Calculated properties

PuPdSi3 in I4mm | r2SCAN meta-GGA | theoretical density 8.30 g/cm³ | decomposition energy ΔE_d (compound minus competing phases) 52 meV atom⁻¹ | E_coh per atom 4.86 eV per atom | density of states at the Fermi energy 0.83 per eV per atom
BiNiO(AsO₄) in P1̄, no. 2, (101̄) face | r2SCAN+U | surface energy 0.70 J/m²
half-Heusler NbRuSb in F-43m | HSE06 hybrid DFT | calculated minimum direct energy gap 2.32 eV
Ti₂SnSi₃ in Pmmn, no. 59 | Ziman's formula (on r2SCAN's electron-phonon coupling, with PBEsol's spin-orbit correction) | r2SCAN phonon-limited temperature coefficient of resistivity α at room temperature with any correction for spin-orbit coupling 0.404 % per K
Ag2MgGeS4 in I-4, temperature: 300, mass of: Ag, mass: 24.0 | Boltzmann equation in r2SCAN, with Ag's mass set to 24 | relative coherence contribution to the lattice thermal conductivity at room temperature (BTE, r2SCAN, one element's mass changed) 16.61 % | relative weight of four-phonon processes in the scattering of heat-conducting phonons at room temperature after changing the mass of one atomic species (r2SCAN Boltzmann transport) 28.7 % | phonon mean free path at 50% cumulative lattice thermal conductivity at room temperature (BTE, r2SCAN, one element's mass changed) 11.8 nm | κ_L along a at room temperature (BTE, r2SCAN, one element's mass modified) 1.51 W m⁻¹ K⁻¹ | κ_l,b (300 K, BTE, r2SCAN, mass substitution on one element) 1.51 W m⁻¹ K⁻¹ | c-axis lattice thermal conductivity at room temperature from the Boltzmann transport equation in r2SCAN with the atomic mass of one element altered 1.39 W m⁻¹ K⁻¹
orthorhombic YP₅O₁₄(001) slab | r2SCAN meta-GGA | E_vac − E_VBM 7.44 eV
YMoO₃ in Pnma, no. 62 | Boltzmann equation in r2SCAN+U+rVV10 (remark: without scattering by spins) | κ_lat along the lowest-conductivity axis (T = 300 K, BTE, r²SCAN+U) 1.88 W m⁻¹ K⁻¹ | r2SCAN+U Boltzmann-transport phonon thermal conductivity anisotropy factor (highest/lowest direction) at room temperature 1.31 | r2SCAN+U BTE lattice thermal conductivity κ_lat at room temperature, averaged over x, y and z 2.20 W m⁻¹ K⁻¹ | average lattice thermal conductivity at room temperature for a grain size of 20 nm (r2SCAN+U+rVV10) 1.68 W m⁻¹ K⁻¹
AsI7 in P-421m | DD-RSH-CAM with spin-orbit coupling | calculated electronic band gap 1.60 eV
U₂Co₃Si(101̄0) slab in P6₃/mmc, no. 194 | r2SCAN meta-GGA | work function Φ 3.21 eV
chalcopyrite ZnSnAs₂ | AMSET without the carriers' screening of phonons (r2SCAN's bands fitted to HSE06's, with spin-orbit coupling) | p-type carrier mobility at 600 K computed with AMSET 149 cm2/V·s | AMSET-calculated p-type power factor maximized over carrier concentration at 600 K 42.7 μW/(cm K²) | Seebeck coefficient calculated with AMSET at 600 K and a hole concentration of 10¹⁹ cm⁻³ 353 μV/K | maximum p-type thermoelectric figure of merit at 600 K (assumed κ_L) 1.17 | μ_h (AMSET, 600 K, second-best axis) 146 cm2/V·s | Fröhlich scattering rate for holes in the pristine material at 600 K 23.2 per ps
RbSn₃ in P6₃/mmc, no. 194 | r2SCAN meta-GGA | theoretical density 4.99 g/cm³ | decomposition energy ΔE_d (compound minus competing phases) 80 meV atom⁻¹ | E_coh per atom 2.77 eV per atom | density of states at the Fermi energy 0.35 per eV per atom
CuAu-I ordered InGaAs₂ | a fit to the RPA's screening (on r2SCAN's bands) | screening wavenumber 1.19 Å⁻¹